First-principles data

1. dissociation of gaseous OsH into Os and H atoms: r2SCAN-D4//ωB97X-D3(BJ) (remark: not checked against measurements) energy required to break the bond at T = 0 K 2.77 eV